Simulation summary

r2SCAN meta-GGA predicts that the Frank partial of interstitial type in Ge (space group Fd-3m) (Burgers vector 1/3⟨111⟩, line along ⟨110⟩, fault plane (111), core structure: 5/7 ring, with every atom fourfold, dipole array with cores 20 Å apart) (remark: not checked against measurements; the cell has little or no gap, so it may not be converged) has a minimum bond angle at the core of 87 degrees and a maximum bond angle at the dislocation core of 132 degrees. r2SCAN meta-GGA predicts that Ge on Ta's site in TaSi2 (space group P6222) (rich limits set by the pure elements or spontaneous vacancies, ignoring other compounds) (remark: not checked against measurements) has an E_sol(Ge), Ta-rich, μ_Ge = E_bulk(Ge) of 5.29 eV and an E_sol(Ge), Si-rich, μ_Ge = E_bulk(Ge) of 3.91 eV.